rock-salt HfN (space group Fm-3m), (001) surface, 13.5 Å film by DFT (PBE) (remark: doubtful: it includes the strain energy of another functional's geometry) => surface energy per unit area 1.3 J/m²
ordered Ge₀.₂Si₀.₈C (space group No. 160), neutral Si vacancy (VSi) (site 3 of 4), 40-atom cell, from the pure elements by r2SCAN meta-GGA (remark: doubtful: it includes the strain energy of another functional's geometry) => formation enthalpy 7.4 eV
Cd1 Ge2 Li2 Si1 (space group No. 160) by r2SCAN meta-GGA => mean density of states in a window of roughly ±0.4 eV centred on EF 0.200 states/eV per atom
AlN (aluminum nitride) (space group No. 216), (110) face, 7.7 Å film by HSE06@PBE => calculated bandgap 3.6 eV [experimental value: bulk AlN (zincblende, F-43m): band gap 5.4 eV (0 K)]
ordered GaP₀.₈Sb₀.₂(100) (space group No. 44), 8.0 Å film by DFT (PBE) => ionisation energy 5.2 eV
zinc blende gallium nitride by HSE06@PBE => calculated minimum vertical band gap 3.017 eV [experimental value: band gap 3.3 eV (zincblende, 0 K)]
ordered ScTa₀.₅Nb₀.₅O₄ (space group No. 5) by SevenNet-0 (machine-learned potential) => Debye temperature derived from elastic moduli 438.6 K
Hf1 O9 Sr3 Ti2 (space group No. 164), Bi incorporated on the Ti sublattice (BiTi), 1 in 4 by r2SCAN meta-GGA => total spin magnetic moment of the cell 1 μB, maximum spin magnetic moment on a single atom 0.218 μB
ordered Ga₀.₂Al₀.₈P(100) (space group No. 82), 4.4 Å film by r2SCAN meta-GGA => electron affinity χ 5.1 eV
In4GaAs5 (space group R3m), neutral As vacancy (site 1 of 5), 30-atom cell by WC (remark: doubtful: the moment doesn't fit the electron count, so bands are partly filled on this k-mesh) => total spin magnetic moment of the cell 0.582 μB, maximum spin magnetic moment on a single atom 0.099 μB
Li2 Si3 Zn1 (space group No. 156) by rSCAN (remark: doubtful: it includes the strain energy of another functional's geometry) => ΔHf -0.1 eV atom⁻¹
Ag1 Cu2 Pt1 (space group No. 25), Mn incorporated on the Cu sublattice (MnCu) (next to 2 Ag, 6 Cu and 4 Pt), 6.25% Mn by r2SCAN meta-GGA => mean density of states in a window of roughly ±0.4 eV centred on EF 0.349 states/eV per atom, near-EF spin polarization -0.28 %, total spin magnetic moment of the cell 4.583 μB, maximum spin magnetic moment on a single atom 4.047 μB
Cd3HgS4 (space group Cm) by DFT (PBEsol) => average nearest-neighbor distance around S (CN = 4) 2.532 angstrom
S4 Sn1 Zr1 (space group No. 164), neutral S vacancy (VS) (next to 3 Zr), 24-atom cell, from the pure elements by DFT-LDA (remark: doubtful) => formation enthalpy 3.9 eV
Al2PAs (space group R3m) by r2SCAN+rVV10 => cell volume per atom 22 Å3/atom
ordered Ge₀.₈Si₀.₂(001) (space group No. 12), 11.0 Å film, hydrogen-capped by DFT (PBE) => electron affinity χ 3.6 eV